Simulation summary

BH3(ads) → BH2(ads) + H(ads) on Mo(110) at a Cl precoverage of 8.9 nm⁻², A = 1.12 nm² by r2SCAN+rVV10//rev-vdW-DF2 (remark: the same calculation in rev-vdW-DF2 missed its lab check on clean surfaces' barriers; any barrier to entering the layer is left out) => apparent activation energy relative to the gas-phase reactant -1.10 eV
CH3OH* dissociation to CH2OH* and H* on the PhEt-covered Ru(0001) surface (1.3 PhEt/nm²), 1.59 nm² cell, PhEt: ethylbenzene by optB88-vdW//rev-vdW-DF2 (remark: the same calculation in rev-vdW-DF2 missed its lab check on clean surfaces' barriers; any barrier to entering the layer is left out) => apparent activation energy relative to the gas-phase reactant 0.20 eV